gaseous ZrF4(OMe2), name: (dimethyl ether)tetrafluorozirconium / ωB97X-D3(BJ) / minimum center–ligand bond length r(Zr–F): 1.911 Å / longest Zr–F distance from the central atom to a ligand: 1.923 Å / interatomic distance d(Zr-O): 2.355 Å / min ∠F-Zr-F: 100 ° / θ_max(F–Zr–F): 120 ° / minimum F-Zr-O angle: 80 °